{"formula": "Sr4Fe3PtO12", "sg": "Im-3m", "xc": "GGA-PBE", "volume [Å³/atom]": 11.8}
{"formula": "Na2CdGe", "sg": "P6_3/mmc", "xc": "r²SCAN", "bulk modulus K [GPa]": 30}
{"formula": "CaPtSn2O6", "sg": "Cmmm", "xc": "HSE", "net magnetic moment μ [μ_B/atom]": 0.00}
{"formula": "YPd2O4", "sg": "I4_1/a", "xc": "r²SCAN", "formation enthalpy [eV/atom]": -1.81}